Computed values

r²SCAN run on Ti5NbAl2C4 (P3m1), neutral Al vacancy (next to 6 Al and 6 Ti), 48-atom cell finished: electronic DOS in a window of about ±0.4 eV centered on the Fermi energy = 0.386 states/eV per atom
HISS run on A15 Ta3Sn, Ru dopant on a Sn site (Ru_Sn), substituted fraction x = 1/8 finished: electronic DOS in a window of about ±0.4 eV centered on the Fermi energy = 0.685 states/eV per atom
WC run on Zr2CoGe (P21/m), (110) surface, 9.0 Å film finished: electronic DOS in a window of about ±0.2 eV centered on the Fermi energy = 0.929 states/eV per atom
PBEsol run on In2Ga3Sb5 (I-4m2), (100) surface, 4.4 Å film finished: ionization potential = 4.71 eV
r2SCAN+SOC run on YCuAl (P31m), In substituting for Al, 1 in 9 finished: electronic DOS in a window of about ±0.4 eV centered on the Fermi energy = 0.534 states/eV per atom
HSE12s run on orthorhombic BeHg3Te2S2 (No. 35) finished: theoretical band gap = 0.83 eV
SevenNet-0+D3(BJ) (machine-learned potential) run on monoclinic lanthanum diphosphide (LaP2) (No. 9), Ba dopant on a La site (Ba_La) (site 3 of 4), substituted fraction x = 1/8 finished: substitution energy E_sub = 1.48 eV
PBEsol run on cubic IrCoGa2 (No. 225), neutral Ir-on-Ga antisite defect (Ir_Ga), periodic cell with 32 atoms (remark: doubtful) finished: total magnetic moment per cell = 3.793 μB
PBEsol run on CaMn2Sb2 (P-3m1), (11-20) surface, 4.2 Å film (remark: not the ground state) finished: mean nearest-neighbor separation = 2.691 Å, extent of the slab's atomic coordinates along the surface normal = 2.616 Å, shortest nearest-neighbor distance = 2.584 Å
PBEsol run on dolomite-type BaB2SnO6, vanadium dopant on a Sn site, substituted fraction x = 1/4 finished: substitution energy E_sub = -1.36 eV
r²SCAN run on tetragonal Mg2ZnGa9 (No. 123), Cd dopant on a Ga site (Cd_Ga) (site 3 of 4), substituted fraction x = 1/18 finished: substitution energy E_sub = 0.17 eV
HSE06 run on ZrCuSiAs-type LaZnAsO (No. 129), Sb dopant on an As site (Sb_As), doped with 25% antimony finished: lattice constant a = 4.131 Å, unit cell dimension c = 9.265 Å, average distance from the dopant site to its 4 nearest neighbors = 2.705 Å, relative change in volume per atom = 3.293 %
MACE-MPA-0 (machine-learned potential) run on trigonal PdNiAuIn2 (No. 156), (11-20)-oriented surface, 6.6 Å slab finished: specific surface energy = 0.77 J/m^2
PBEsol run on orthorhombic TiP4 (No. 65) finished: bulk modulus B0 = 110 GPa
PBEsol run on MnCuGa (P63/mmc) finished: magnetic moment per atom = 0.95 μB/atom
PBEsol run on rhombohedral ordered Sr0.5Ca0.5Sn3 (No. 166), (0001)-oriented surface, 10.9 Å slab finished: specific surface energy = 0.46 J/m^2
optB86b-vdW run on tetragonal KIn2ClBr2 (No. 139), (110)-oriented surface, 12.9 Å slab finished: electron affinity = 2.61 eV
LDA run on BaSrCu3O5 (Amm2) (remark: doubtful: it includes the strain energy of another functional's geometry) finished: enthalpy of formation = -1.77 eV atom⁻¹
PBEsol run on Au3AgIn5 (I-4m2), (100) surface, 9.2 Å film finished: electronic DOS in a window of about ±0.2 eV centered on the Fermi energy = 0.417 states/eV per atom
HSEsol run on trigonal CdCo2F6 (No. 162), (10-10)-oriented surface, 13.4 Å slab finished: maximum atom-resolved spin moment = 2.733 μB
r²SCAN run on orthorhombic Al4NP3 (No. 38), Ga dopant on an Al site (Ga_Al) (next to 4 P), substituted fraction x = 1/24 finished: substitution energy E_sub = 0.40 eV
MACE-MPA-0 (machine-learned potential) run on HfZrBr4Cl2 (C2) (remark: doubtful: it includes the strain energy of another functional's geometry) finished: enthalpy of formation = -1.63 eV atom⁻¹
PET-OMAD-S (machine-learned potential) run on Ca2Zn3Ge (Pmc21), (110) surface, 11.4 Å film finished: specific surface energy = 1.07 J/m^2
PBEsol run on SrFe2NAs (Cmcm), (100) surface, 5.8 Å film finished: specific surface energy = 1.62 J/m^2
DD-r2SCANH run on orthorhombic SrGa2B2O7 (No. 63) finished: theoretical max. energy gap near EF = 7.917 eV, theoretical occupied-unoccupied gap = 7.917 eV
HSE06 run on trigonal NaBa3Ta2O9 (No. 164), neutral Ba vacancy (V_Ba) (site 2 of 2), periodic cell with 45 atoms finished: electronic DOS in a window of about ±0.4 eV centered on the Fermi energy = 0.546 states/eV per atom
PBEsol run on rhombohedral ordered InP0.25As0.75 (No. 166), (11-20)-oriented surface, 7.9 Å slab finished: vacuum work function = 4.75 eV
GAM run on trigonal Ta2NbWS8 (No. 156), Cl dopant on a S site (Cl_S) (site 4 of 8), substituted fraction x = 1/32 (remark: doubtful: the cells may differ in a second way, such as a distortion that only some of them made, so their differences needn't come from the stated change) finished: electronic DOS in a window of about ±0.4 eV centered on the Fermi energy = 0.447 states/eV per atom
WC run on cubic platinum pernitride (PtN2) (No. 205) finished: theoretical max. energy gap near EF = 1.439 eV, theoretical occupied-unoccupied gap = 1.439 eV
optPBE-vdW run on orthorhombic Pd7Ag5 (No. 25), Pt dopant on a Pd site (Pt_Pd) (site 1 of 5), substituted fraction x = 1/21 finished: electronic DOS in a window of about ±0.4 eV centered on the Fermi energy = 0.835 states/eV per atom
HSE12s run on YHfSb (P4/nmm), (100) surface, 8.5 Å film finished: electronic DOS in a window of about ±0.2 eV centered on the Fermi energy = 0.895 states/eV per atom
r2SCAN-L run on trigonal SrRhCoO6 (No. 149), neutral O self-interstitial (O_i), relative to the pure elements, supercell of 27 atoms (remark: doubtful: it includes the strain energy of another functional's geometry) finished: E_form = 0.71 eV